Q: What does AM05 give for GaAl₆SbAs₆ (space group #8)?
A: The volume is 24.1 Å³/atom.

Task: estimate the GGA-PBEsol result for BiTe₃ (space group #160).
Answer: volume 31.5 Å³/atom